Task: estimate the r²SCAN+rVV10 result for a surface N atom (bonded to 3 Ga, and to In of the adsorbate; level with the adsorbate-free surface's top heavy atom) beside reacted InMe3 (split into CH3In (on Ga and N), CH3 (on N) and CH3 (on Ga)) on clean GaN(10-10) slab (surface coverage 1.01 nm⁻²) (remark: other products may be lower).
Answer: d$_{min}$(N–Ga) 1.84 Å, d$_{max}$(N–Ga) 1.97 Å and N–In bond length to the adsorbate 2.26 Å